Computed values

Q: What does r2SCAN with spin-orbit coupling, by independent particles and with the shift to HSE06's gap, at 589 nm give for ZnBeTe2 in P-4m2 (gap: HSE06, wavelength: 589, thickness: 500)?
A: The refractive index n at 589 nm with SOC (below the direct band gap) is 2.89 and the SOC-included birefringence at 589 nm (if the photon energy is less than the direct gap) is 0.017.